crystal & space group & system & method & calculated band gap [eV] \\
\hline
ordered In0.5Ga0.5P0.5As0.5 & Pmn21, #31 & - & GW (G0W0@PBE) & 0.85 \\
silica (SiO2) & - & (100)-oriented slab, about 8 Å thick, with S for the outermost O & GLLB-SC & 7.58 \\
ordered ZrSSe0.5Te0.5 & Pm, #6 & - & WC & 0.00 \\
SrZrO3 & Pnma & - & optB88-vdW & 3.75 \\